Simulation summary

At the DFT-r2SCAN level, Sc$_{3}$PbS in Pnma shows a formation energy of -1.11 eV per atom.
At the DFT-r2SCAN level, Cd$_{2}$MnS$_{3}$ in Cm shows a formation energy of -0.90 eV per atom.
According to r2SCAN+U, CuV(PO4)2 in P-1 has a formation energy of -2.21 eV per atom.
According to DFT-r2SCAN, Ca$_{3}$Au in Pm$\bar{3}$m has a formation energy of -0.25 eV per atom.
According to DFT-r2SCAN, Mg2OSe in Pmmn has a formation energy of -2.15 eV per atom.
At the DFT-r2SCAN level, TmRuZn in Imma shows a formation energy of -0.45 eV per atom.
At the r2SCAN+U level, KGdCuO$_{3}$ in C2/m shows a formation energy of -2.28 eV per atom.
According to DFT-r2SCAN, Zr$_{4}$CN in I4$_{1}$md has a formation energy of -1.04 eV per atom.